HISS predicts that a Si dangling bond (backed by two Si and one Ge, a centre of the Pb family) near the interface of SiO2 on pseudomorphic Si0.75Ge0.25(001) with the in-plane lattice constant of Si (0.9 Å into the Si0.75Ge0.25 from interface 1, total charge +1, reaction: Si-H + H on an anion → bare Si + H2) (remark: one path at one site in one model; an end point may not be fully relaxed; the reactants have a lower arrangement; the same calculation in HSE06 missed its lab check) has a forward barrier of 0.75 eV and a reaction energy (final less initial state) of 0.64 eV.